{"compound": "potassium calcium cadmium antimonide K2CaCdSb2", "space_group": "P-4m2, #115", "method": "PET-MAD-S 1.6 (machine-learned potential)", "wavenumber of the lowest-lying optical phonon at the Brillouin zone centre (negative if imaginary) [1/cm]": 70.94}
{"compound": "Sr2YScNi4Zn2", "space_group": "C222, #21", "system": "keeping the Sr2YScPt4Zn2 lattice", "method": "PET-OMat-S (machine-learned potential)", "wavenumber of the lowest-lying optical phonon at the Brillouin zone centre (negative if imaginary) [1/cm]": 38.81}
{"compound": "barium magnesium arsenide Ba3Mg2As4", "space_group": "C2/m, #12", "method": "PET-MAD-S 1.6 (machine-learned potential)", "wavenumber of the lowest-lying optical phonon at the Brillouin zone centre (negative if imaginary) [1/cm]": 63.78}
{"compound": "intermetallic HfCuSn", "space_group": "P6_3mc, #186", "system": "+2% strain along [1-100], no Poisson relaxation", "method": "PBEsol", "wavenumber of the lowest-lying optical phonon at the Brillouin zone centre (negative if imaginary) [1/cm]": 91.06}
{"compound": "intermetallic Pd3Zn", "space_group": "Pm-3m, #221", "method": "HSE06", "wavenumber of the lowest-lying optical phonon at the Brillouin zone centre (negative if imaginary) [1/cm]": 131.6}
{"compound": "intermetallic V3W5", "space_group": "Im-3m, #229", "system": "ε_biax = -1.5% in the (110) plane", "method": "PBEsol", "wavenumber of the lowest-lying optical phonon at the Brillouin zone centre (negative if imaginary) [1/cm]": 149.5}
{"compound": "Li2ZnBr4", "space_group": "P-42m", "method": "PBEsol+U+D3(BJ)-ATM", "wavenumber of the lowest-lying optical phonon at the Brillouin zone centre (negative if imaginary) [1/cm]": 55.36, "average electronic part of the relative permittivity": 3.320, "isotropically averaged refractive index n(λ → ∞)": 1.822, "ne − no": -0.005}
{"compound": "Cd3ZnO4", "space_group": "P-43m", "system": "+1% biaxial strain in the (110) plane, other dimensions held", "method": "r²SCAN", "wavenumber of the lowest-lying optical phonon at the Brillouin zone centre (negative if imaginary) [1/cm]": 78.05}
{"compound": "Zr6WPt", "space_group": "I4/mmm", "system": "at 3 GPa", "method": "r²SCAN", "wavenumber of the lowest-lying optical phonon at the Brillouin zone centre (negative if imaginary) [1/cm]": 103.2}
{"compound": "niobium tungsten molybdenum carbide NbWMoC3", "space_group": "Amm2, #38", "method": "PET-MAD-S 1.6 (machine-learned potential)", "wavenumber of the lowest-lying optical phonon at the Brillouin zone centre (negative if imaginary) [1/cm]": 134.8}
{"compound": "Hg3Cu", "space_group": "I4/mmm", "method": "PBEsol", "wavenumber of the lowest-lying optical phonon at the Brillouin zone centre (negative if imaginary) [1/cm]": 30.48}
{"compound": "AlBNP", "space_group": "Pmc2_1, #26", "system": "ε_biax = +3% in the (100) plane", "method": "r²SCAN", "wavenumber of the lowest-lying optical phonon at the Brillouin zone centre (negative if imaginary) [1/cm]": 178.8, "average κL at room temperature [W/mK]": 52.49, "isotopically pure lattice thermal conductivity κ_pure at room temperature, averaged over x, y and z [W/mK]": 52.98}
{"compound": "niobium tungsten tin phosphide NbWSnP", "space_group": "Imm2, #44", "method": "PET-OMat-S (machine-learned potential)", "wavenumber of the lowest-lying optical phonon at the Brillouin zone centre (negative if imaginary) [1/cm]": 122.3}
{"compound": "Ag2ZnGeS2Se2", "space_group": "Fmm2", "method": "r²SCAN", "wavenumber of the lowest-lying optical phonon at the Brillouin zone centre (negative if imaginary) [1/cm]": 37.23}
{"compound": "bismuth tin oxide Bi2Sn2O7", "space_group": "C2/m, #12", "system": "pressure: 12 GPa", "method": "PBEsol", "wavenumber of the lowest-lying optical phonon at the Brillouin zone centre (negative if imaginary) [1/cm]": 51.68, "average electronic part of the relative permittivity": 6.130, "isotropically averaged refractive index n(λ → ∞)": 2.476}
{"compound": "Sn3TeSe5", "space_group": "R3, #146", "system": "ε_biax = -1.5% in the (0001) plane", "method": "r2SCAN+rVV10", "wavenumber of the lowest-lying optical phonon at the Brillouin zone centre (negative if imaginary) [1/cm]": 58.34}